LuY3O6 (C2) was studied in DFT (r2SCAN), where its isochoric specific heat at 298 K equals 0.374 J/(g K).
Within DFT (r2SCAN), Rh$_2$ZrHfSb$_2$ (R3m, No. 160) is found to have an isochoric specific heat at 298 K of 0.198 J/(g K).
PZT 25/75 (I4mm, No. 107) was studied in DFT (r2SCAN), where its isochoric specific heat at 298 K equals 0.323 J/(g K).
Within DFT (r2SCAN), BaCu$_4$TiO$_{17}$P$_4$ (P42$_1$2, No. 90) is found to have an isochoric specific heat at 298 K of 0.541 J/(g K).
Within DFT (r2SCAN), NaIO2F2 (Cmcm) is found to have an isochoric specific heat at 298 K of 0.562 J/(g K).
Within r2SCAN+U, V$_2$TiO$_6$ (Cm, No. 8) is found to have an isochoric specific heat at 298 K of 0.661 J/(g K).
BaSrMgP2 (Cmc21) was studied in r2SCAN+rVV10, where its isochoric specific heat at 298 K equals 0.374 J/(g K).
Mg2SeS (R-3m) was studied in DFT (r2SCAN), where its isochoric specific heat at 298 K equals 0.577 J/(g K).